Calculated properties

DFT-r2SCAN run on Heusler Pd2TiSn (space group Fm-3m), (111) surface, ending in Ti over Pd and, on the other side, ending in Pd over Sn finished: average surface energy of the two slab faces = 1.48 J m⁻², mean surface stress (f_xx + f_yy)/2 (tension positive) = 1.3 N/m
DFT-r2SCAN run on V4ZnGeC2(10-10) surface (space group P-6m2), terminated by Zn (out of V2Zn) over 2 V (out of V2Ge) and 2 C and, on the other side, terminated by Ge (out of V2Ge) over 2 V (out of V2Zn) and 2 C finished: average surface energy of the two slab faces = 2.01 J m⁻², mean surface stress (f_xx + f_yy)/2 (tension positive) = 1.6 N/m
DFT-r2SCAN run on Rb2Pt(CN)4 (rubidium platinocyanide) (space group Imma), (101) facet, terminated by N over C and, on the other side, terminated by N over Rb finished: average surface energy of the two slab faces = 0.15 J m⁻², mean surface stress (f_xx + f_yy)/2 (tension positive) = 0.1 N/m
DFT-r2SCAN run on Nb2Si (space group Pnma), (100) surface, ending in Nb over Nb and, on the other side, ending in Nb over 2 Si finished: average surface energy of the two slab faces = 2.85 J m⁻², mean surface stress (f_xx + f_yy)/2 (tension positive) = 2.4 N/m
DFT-r2SCAN run on Sr4PtZr3O12(010) surface (space group P-1), terminated by O over O and SrO and, on the other side, terminated by O over O and Sr2PtZrO2 finished: average surface energy of the two slab faces = 1.46 J m⁻², E_SS − E_V (filled surface states) = 0.36 eV, surface LUMO depth below the bulk conduction band minimum = 0.91 eV, mean surface stress (f_xx + f_yy)/2 (tension positive) = 0.8 N/m
DFT-r2SCAN run on Pt5ZnAs(100) surface (space group P4/mmm), terminated by Pt2Zn over Pt3As and, on the other side, terminated by Pt3As over Pt2Zn finished: average surface energy of the two slab faces = 1.74 J m⁻², mean surface stress (f_xx + f_yy)/2 (tension positive) = 2.1 N/m
DFT-r2SCAN run on Zr2Co12P7(12-31) surface (space group P-6), terminated by P over 2 P and, on the other side, terminated by P over CoP finished: average surface energy of the two slab faces = 1.95 J m⁻², mean surface stress (f_xx + f_yy)/2 (tension positive) = 2.1 N/m
DFT-r2SCAN run on YHg2 (space group P6/mmm), (0001) surface, ending in Y over 2 Hg and, on the other side, ending in 2 Hg over Y finished: average surface energy of the two slab faces = 1.01 J m⁻², mean surface stress (f_xx + f_yy)/2 (tension positive) = -0.1 N/m
DFT-r2SCAN run on Ru2SeS3(100) surface (space group P21), terminated by SeS over 2 Ru and, on the other side, terminated by 2 S over Ru finished: average surface energy of the two slab faces = 1.18 J m⁻², E_SS − E_V (filled surface states) = 0.26 eV, mean surface stress (f_xx + f_yy)/2 (tension positive) = 0.3 N/m
DFT-r2SCAN run on Eu2Os3B5(20-1) surface (space group C2), terminated by B over Eu and, on the other side, terminated by Eu over Os finished: average surface energy of the two slab faces = 1.83 J m⁻², mean surface stress (f_xx + f_yy)/2 (tension positive) = 0.7 N/m
DFT-r2SCAN run on LiGaGe(10-11) surface (space group P63mc), terminated by a half-occupied layer of Li over Ga finished: average surface energy of the two slab faces = 0.89 J m⁻², mean surface stress (f_xx + f_yy)/2 (tension positive) = 1.1 N/m
DFT-r2SCAN run on CrRhSnO6(001) surface (space group P42nm), terminated by SnO2 over RhO2 and, on the other side, terminated by CrO2 over RhO2 finished: average surface energy of the two slab faces = 1.95 J m⁻², mean surface stress (f_xx + f_yy)/2 (tension positive) = 1.9 N/m
r2SCAN+rVV10 run on Sr4Rh2CuZn (space group P-6m2), (0001) surface, ending in Sr over RhCu and, on the other side, ending in Sr over RhZn finished: average surface energy of the two slab faces = 0.33 J m⁻², cleavage energy = 41.2 meV/Å², mean surface stress (f_xx + f_yy)/2 (tension positive) = -0.4 N/m
DFT-r2SCAN run on CaMn4Al8(110) surface (space group I4/mmm), terminated by 2 Al over 2 Al and 2 Mn and, on the other side, terminated by CaMn2 over 2 Al, 2 Al and 2 Mn finished: average surface energy of the two slab faces = 1.49 J m⁻², mean surface stress (f_xx + f_yy)/2 (tension positive) = 0.6 N/m
DFT-r2SCAN run on Ti5C4N (space group R-3m), (10-11) surface, ending in half a plane of C over Ti and N and, on the other side, ending in half a plane of C over Ti, C, Ti, C, Ti and C finished: average surface energy of the two slab faces = 3.80 J m⁻², mean surface stress (f_xx + f_yy)/2 (tension positive) = -1.4 N/m
DFT-r2SCAN run on Zr6CO(0001) surface (space group P-31c), terminated by 3 Zr over C and, on the other side, terminated by O over 3 Zr finished: average surface energy of the two slab faces = 1.78 J m⁻², mean surface stress (f_xx + f_yy)/2 (tension positive) = 1.0 N/m
DFT-r2SCAN run on Ta4WMn(100) surface (space group P4/mmm), terminated by Ta2W over Ta2Mn and, on the other side, terminated by Ta2Mn over Ta2W finished: average surface energy of the two slab faces = 3.34 J m⁻², mean surface stress (f_xx + f_yy)/2 (tension positive) = 2.1 N/m
r2SCAN+U run on CoTi2O2(PO4)2(100) surface (space group P21/c), terminated by a half-occupied layer of Co over O finished: average surface energy of the two slab faces = 1.04 J m⁻², E_SS − E_V (filled surface states) = 0.31 eV, mean surface stress (f_xx + f_yy)/2 (tension positive) = 0.8 N/m
r2SCAN+rVV10 run on Ag2GaSbTe4(001) surface (space group Fmm2), terminated by a half-occupied layer of Ag over 2 Te finished: average surface energy of the two slab faces = 0.31 J m⁻², mean surface stress (f_xx + f_yy)/2 (tension positive) = 0.1 N/m
DFT-r2SCAN run on Sm2Co7B3(10-11) surface (space group P6/mmm), terminated by B (out of CoB) over 3 Co and, on the other side, terminated by Co (out of CoB) over Sm finished: average surface energy of the two slab faces = 2.27 J m⁻², mean surface stress (f_xx + f_yy)/2 (tension positive) = 1.3 N/m
DFT-r2SCAN run on Zr2NiAl3 (space group R-3m), (01-12) surface, ending in half a plane of Zr over 2 Al and, on the other side, ending in half a plane of Zr over NiAl finished: average surface energy of the two slab faces = 2.02 J m⁻², mean surface stress (f_xx + f_yy)/2 (tension positive) = 1.5 N/m
DFT-r2SCAN run on TbCu4In(111) surface (space group F-43m), terminated by In over Cu and, on the other side, terminated by 3 Cu over Tb finished: average surface energy of the two slab faces = 1.62 J m⁻², mean surface stress (f_xx + f_yy)/2 (tension positive) = 1.2 N/m
DFT-r2SCAN run on spinel tritin tetranitride(100) surface (space group Fd-3m), terminated by a half-occupied layer of Sn over 2 N finished: average surface energy of the two slab faces = 1.78 J m⁻², mean surface stress (f_xx + f_yy)/2 (tension positive) = 0.6 N/m
DFT-r2SCAN run on La2Ni2In(110) surface (space group P4/mbm), terminated by a half-occupied layer of La over 2 In and, on the other side, terminated by a half-occupied layer of La over Ni finished: average surface energy of the two slab faces = 1.08 J m⁻², mean surface stress (f_xx + f_yy)/2 (tension positive) = 0.9 N/m
DFT-r2SCAN run on La2Pd4Pt2B (space group I4/mmm), (110) surface, ending in Pd2Pt2B over Pd and, on the other side, ending in Pd over 2 La finished: average surface energy of the two slab faces = 1.34 J m⁻², mean surface stress (f_xx + f_yy)/2 (tension positive) = 2.7 N/m
r2SCAN+rVV10 run on AgCuIn2Se4(001) surface (space group I-4), terminated by a half-occupied layer of Se over CuIn and, on the other side, terminated by a half-occupied layer of Se over AgIn finished: average surface energy of the two slab faces = 0.75 J m⁻², mean surface stress (f_xx + f_yy)/2 (tension positive) = 0.7 N/m
DFT-r2SCAN run on Mg7Sn (space group I4/mmm), (001) surface, ending in MgSn over 2 Mg and, on the other side, ending in 2 Mg over 2 Mg and 2 Mg finished: average surface energy of the two slab faces = 0.71 J m⁻², mean surface stress (f_xx + f_yy)/2 (tension positive) = 1.3 N/m
DFT-r2SCAN run on ErCoC2(011) surface (space group Amm2), terminated by a half-occupied layer of Er over C and, on the other side, terminated by a half-occupied layer of Er over Co finished: average surface energy of the two slab faces = 2.67 J m⁻², mean surface stress (f_xx + f_yy)/2 (tension positive) = -0.8 N/m
r2SCAN+rVV10 run on HgCd3Se4(110) surface (space group P-43m), terminated by Cd2Se2 over HgCdSe2 and, on the other side, terminated by HgCdSe2 over Cd2Se2 finished: average surface energy of the two slab faces = 0.43 J m⁻², mean surface stress (f_xx + f_yy)/2 (tension positive) = 0.3 N/m
r2SCAN+rVV10 run on Ca5Sb3(10-10) surface (space group P63/mcm), terminated by Ca over Ca and Sb and, on the other side, terminated by CaSb over Ca finished: average surface energy of the two slab faces = 0.79 J m⁻², mean surface stress (f_xx + f_yy)/2 (tension positive) = 0.7 N/m
DFT-r2SCAN run on YbAgSi(11-21) surface (space group P-62m), terminated by AgSi over Yb and, on the other side, terminated by 2 Si over 2 Yb finished: average surface energy of the two slab faces = 1.16 J m⁻², mean surface stress (f_xx + f_yy)/2 (tension positive) = 0.7 N/m
DFT-r2SCAN run on Mg4Pt3Au(001) surface (space group P4/mmm), terminated by Mg over Pt, Mg, Pt, Mg and Pt and, on the other side, terminated by Au over Mg finished: average surface energy of the two slab faces = 1.18 J m⁻², mean surface stress (f_xx + f_yy)/2 (tension positive) = 1.7 N/m